- trigonal Al₂In₄P₃As₃ (space group P3m1), neutral P-on-Al antisite (site 1 of 2), supercell size: 48 atoms: DFT-r2SCAN mean outward shift of the defect site's first shell of neighbours 0.029 Å, largest shift of a host atom 0.093 Å
- tetragonal Sr₈Sb₅Te (space group I4̄), neutral Sb vacancy (site 2 of 2), supercell size: 28 atoms: DFT-r2SCAN mean outward shift of the defect site's first shell of neighbours 0.142 Å, largest shift of a host atom 0.228 Å
- tetragonal InAg₂Rh (space group P4/mmm), neutral Ag vacancy, supercell size: 32 atoms: DFT-r2SCAN mean outward shift of the defect site's first shell of neighbours -0.049 Å, largest shift of a host atom 0.126 Å
- Cd2SeTe (space group Pm), neutral Te vacancy (site 1 of 3), 24-atom cell: DFT-r2SCAN mean outward shift of the defect site's first shell of neighbours -0.314 Å, largest shift of a host atom 0.841 Å
- cubic NbTa₃K₄O₁₂ (space group Im3̄m), neutral O vacancy (next to 1 Nb and 1 Ta), supercell size: 40 atoms: DFT-r2SCAN mean outward shift of the defect site's first shell of neighbours 0.062 Å, largest shift of a host atom 0.080 Å
- YZnGa2 (space group P4/mmm), neutral Ga-on-Zn antisite, 32-atom cell: DFT-r2SCAN mean outward shift of the defect site's first shell of neighbours 0.023 Å, largest shift of a host atom 0.047 Å
- triclinic Pd₂LaMg₁₀ (space group P1̄), neutral Mg vacancy (8-fold site), supercell size: 26 atoms: DFT-r2SCAN mean outward shift of the defect site's first shell of neighbours -0.252 Å, largest shift of a host atom 1.356 Å
- triclinic ZnMg₁₁Ba (space group P1̄), neutral Zn-on-Mg antisite (next to 8 Mg and 2 Zn), supercell size: 26 atoms: DFT-r2SCAN mean outward shift of the defect site's first shell of neighbours -0.077 Å, largest shift of a host atom 0.108 Å
- LaCoO3 (space group R-3c), neutral La vacancy, 40-atom cell: DFT-r2SCAN mean outward shift of the defect site's first shell of neighbours 0.141 Å, largest shift of a host atom 0.218 Å
- MoVPt2Se8 (space group P2), neutral Se vacancy (site 2 of 4), 24-atom cell: r2SCAN+rVV10 mean outward shift of the defect site's first shell of neighbours 0.119 Å, largest shift of a host atom 0.396 Å
- trigonal PdSc₆Si₂ (space group P31m), neutral Sc vacancy (11-fold site), supercell size: 27 atoms: DFT-r2SCAN mean outward shift of the defect site's first shell of neighbours -0.035 Å, largest shift of a host atom 0.472 Å
- triclinic Cd₃Mg₃Se₄Te₂ (space group P1), neutral Cd vacancy (site 2 of 3), supercell size: 24 atoms: DFT-r2SCAN mean outward shift of the defect site's first shell of neighbours -0.018 Å, largest shift of a host atom 0.150 Å
- monoclinic Zn₃Cd₂S₂Se₃ (space group Cm), neutral S-on-Se antisite (next to 4 Zn), supercell size: 30 atoms: DFT-r2SCAN mean outward shift of the defect site's first shell of neighbours -0.086 Å, largest shift of a host atom 0.090 Å
- orthorhombic ordered Ga₀.₃₇₅Al₀.₆₂₅As (space group Pmm2), neutral Ga-on-Al antisite (site 2 of 4), supercell size: 64 atoms: DFT-r2SCAN mean outward shift of the defect site's first shell of neighbours 0.002 Å, largest shift of a host atom 0.004 Å
- orthorhombic Au₅Ta (space group Amm2), neutral Au vacancy (site 3 of 5), supercell size: 36 atoms: DFT-r2SCAN mean outward shift of the defect site's first shell of neighbours -0.065 Å, largest shift of a host atom 0.105 Å
- cubic Fe₁₃Si₃ (space group Pm3̄m), neutral Fe vacancy (site 2 of 4), supercell size: 32 atoms: DFT-PBEsol mean outward shift of the defect site's first shell of neighbours -0.072 Å, largest shift of a host atom 0.072 Å
- Nb2Ru3Al (space group P4/mmm), neutral Nb-on-Ru antisite (8-fold site), 24-atom cell: DFT-r2SCAN mean outward shift of the defect site's first shell of neighbours -0.007 Å, largest shift of a host atom 0.021 Å
- tetragonal PdRhY₂ (space group P4/mmm), neutral Y vacancy, supercell size: 32 atoms: DFT-r2SCAN mean outward shift of the defect site's first shell of neighbours -0.014 Å, largest shift of a host atom 0.398 Å
- monoclinic TaSc₂MgN₄ (space group P2/m), neutral N vacancy (next to 2 Mg, 3 Sc and 1 Ta), supercell size: 32 atoms: DFT-r2SCAN mean outward shift of the defect site's first shell of neighbours 0.070 Å, largest shift of a host atom 0.125 Å
- cubic GaFe₇N₂ (space group Fm3̄m), neutral Fe vacancy (12-fold site), supercell size: 40 atoms: DFT-r2SCAN mean outward shift of the defect site's first shell of neighbours 0.079 Å, largest shift of a host atom 0.079 Å
- tetragonal Ti₄BTe₂ (space group I4/m), neutral Ti-on-Te antisite, supercell size: 28 atoms: DFT-r2SCAN mean outward shift of the defect site's first shell of neighbours -0.066 Å, largest shift of a host atom 0.391 Å
- tetragonal Pt₂La₂Ca (space group P4/mbm), neutral La vacancy, supercell size: 30 atoms: DFT-r2SCAN mean outward shift of the defect site's first shell of neighbours 0.221 Å, largest shift of a host atom 0.538 Å
- HfNi9Si2 (space group P4/mmm), neutral Hf-on-Si antisite, 48-atom cell: DFT-r2SCAN mean outward shift of the defect site's first shell of neighbours 0.091 Å, largest shift of a host atom 0.124 Å
- trigonal Mo₃WSSe₇ (space group P3m1), neutral Mo-on-Se antisite (site 3 of 7), supercell size: 36 atoms: r2SCAN+rVV10 mean outward shift of the defect site's first shell of neighbours -0.089 Å, largest shift of a host atom 0.089 Å
- monoclinic Ga₆In₂P₇As (space group Cm), neutral In vacancy (next to 4 P), supercell size: 32 atoms: DFT-PBEsol mean outward shift of the defect site's first shell of neighbours -0.250 Å, largest shift of a host atom 0.317 Å
- HgB2C8N8 (space group P-3m1), neutral B vacancy, 38-atom cell: r2SCAN+D3(BJ) mean outward shift of the defect site's first shell of neighbours -0.450 Å, largest shift of a host atom 1.623 Å
- cubic AgFr₂F₆ (space group Fm3̄m), neutral Fr vacancy, supercell size: 36 atoms: DFT-r2SCAN mean outward shift of the defect site's first shell of neighbours 0.102 Å, largest shift of a host atom 0.116 Å
- ZnCo2O4 (space group Fd-3m), neutral Zn vacancy, 28-atom cell: DFT-r2SCAN mean outward shift of the defect site's first shell of neighbours 0.074 Å, largest shift of a host atom 0.074 Å
- rhombohedral Cr₂SrK₂O₈ (space group R3̄m), neutral Sr-on-K antisite, supercell size: 26 atoms: DFT-r2SCAN (remark: doubtful: the cell's symmetry or starting geometry may have kept it from a lower structure) mean outward shift of the defect site's first shell of neighbours -0.076 Å, largest shift of a host atom 0.175 Å
- monoclinic HgCd₂S₃ (space group Cm), neutral Hg vacancy (site 2 of 2), supercell size: 36 atoms: DFT-PBEsol mean outward shift of the defect site's first shell of neighbours -0.145 Å, largest shift of a host atom 0.157 Å
- orthorhombic Al₆CuNi₃Pt₂ (space group Amm2), neutral Ni-on-Al antisite (next to 6 Al, 2 Cu, 2 Ni and 4 Pt), supercell size: 24 atoms: DFT-r2SCAN mean outward shift of the defect site's first shell of neighbours 0.003 Å, largest shift of a host atom 0.117 Å
- orthorhombic Cu₉Ni₃Pt₄ (space group Amm2), neutral Ni vacancy (next to 7 Cu, 1 Ni and 4 Pt), supercell size: 32 atoms: DFT-r2SCAN mean outward shift of the defect site's first shell of neighbours -0.018 Å, largest shift of a host atom 0.054 Å